Simulation summary

* Mo(CH<sub>2</sub>CHCH<sub>2</sub>)<sub>4</sub> + O → Mo(CH<sub>2</sub>CHCH<sub>2</sub>)<sub>3</sub>(CH<sub>2</sub>CHCH) + OH reaction with all species adsorbed on Mo(110): optB88-vdW//rev-vdW-DF2 (remark: the same calculation in rev-vdW-DF2 missed its lab check) activation barrier from the separately adsorbed reactants 1.28 eV
* elementary step cyclo[CCCH<sub>2</sub>CH<sub>2</sub>CCHCH<sub>2</sub>CH]* + O* -> cyclo[CCCH<sub>2</sub>CH<sub>2</sub>CCCH<sub>2</sub>CH]* + OH* on the Ir(111) surface: rev-vdW-DF2 (remark: this method missed its lab check) activation barrier from the separately adsorbed reactants 1.41 eV
* the reaction CH2C(C)O* + O* → CHC(C)O* + OH* on Rh(211): RPBE//rev-vdW-DF2 activation barrier from the separately adsorbed reactants 1.95 eV
* the reaction Ru(Me-amd)2(CO)2* + H* → Ru(Me-amd)(CO)2* + HMe-amd* on Ru(0001) precovered with 10.1 H per nm², 1.59 nm² cell, HMe-amd: N,N'-dimethylacetamidine, Me-amd: N,N'-dimethylacetamidinate: r2SCAN+rVV10//rev-vdW-DF2 (remark: the same calculation in rev-vdW-DF2 missed its lab check on clean surfaces' barriers; the search may have missed a lower arrangement of the layer; the barrier may be too low, as DFT didn't follow the whole path; DFT didn't follow the whole path) activation barrier from the separately adsorbed reactants 0.91 eV
* the reaction CH3CH* + O* → CH2CH* + OH* on W(110): rev-vdW-DF2 (remark: this method missed its lab check) activation barrier from the separately adsorbed reactants 1.39 eV
* AlH(CH<sub>3</sub>)<sub>2</sub>* + ScCl<sub>3</sub>* -> AlH(CH<sub>3</sub>)<sub>2</sub>Cl* + ScCl<sub>2</sub>* on Al/Sc-terminated Al<sub>3</sub>Sc (111): RPBE//rev-vdW-DF2 (remark: the saddle has no imaginary mode on a rigid slab) activation barrier from the separately adsorbed reactants 1.11 eV
* reaction Cu(iPr-amd)* + H* → Cu* + HiPr-amd* on Cu(111), HiPr-amd: N,N'-diisopropylacetamidine, iPr-amd: N,N'-diisopropylacetamidinate: RPBE//rev-vdW-DF2 (remark: the saddle is only one stage's, and another may be higher; DFT didn't follow the whole path) activation barrier from the separately adsorbed reactants 0.99 eV
* Al(C<sub>2</sub>H<sub>5</sub>)<sub>3</sub>Cl(ads) + Ti(CH<sub>3</sub>)Cl<sub>2</sub>(ads) → Al(C<sub>2</sub>H<sub>5</sub>)<sub>2</sub>Cl(ads) + Ti(C<sub>2</sub>H<sub>5</sub>)(CH<sub>3</sub>)Cl<sub>2</sub>(ads) on Al-terminated γ-TiAl(110): RPBE//rev-vdW-DF2 (remark: may include the slab's own magnetism) activation barrier from the separately adsorbed reactants 0.74 eV
* conversion of acac* and O* into CH<sub>3</sub>C(O)CHC(CH<sub>2</sub>)O* and OH* over Co(0001), acac: acetylacetonate: r2SCAN+rVV10//rev-vdW-DF2 (remark: the same calculation in rev-vdW-DF2 missed its lab check; the barrier may be too low, as DFT didn't follow the whole path) activation barrier from the separately adsorbed reactants 1.05 eV
* surface reaction Al(CH<sub>3</sub>)<sub>3</sub>I(ads) + TaI<sub>4</sub>(ads) → Al(CH<sub>3</sub>)<sub>2</sub>I(ads) + Ta(CH<sub>3</sub>)I<sub>4</sub>(ads) on Al-terminated Al<sub>3</sub>Ta(110): RPBE//rev-vdW-DF2 (remark: only an estimate, as no saddle converged; further bonds break past the saddle) activation barrier from the separately adsorbed reactants 1.50 eV
* SiCl* + H* → HCl* + Si* step on the Si-terminated (10-12) facet of TaSi<sub>2</sub>: optB88-vdW//rev-vdW-DF2 (remark: the same calculation in rev-vdW-DF2 missed its lab check) activation barrier from the separately adsorbed reactants 1.79 eV
* reaction Ti(N(CH3)2)2Cp(NH)* + H* → Ti(N(CH3)2)Cp(NH)* + HN(CH3)2* on N/Ti-terminated TiN(100): rev-vdW-DF2 (remark: this method missed its lab check) activation barrier from the separately adsorbed reactants 0.99 eV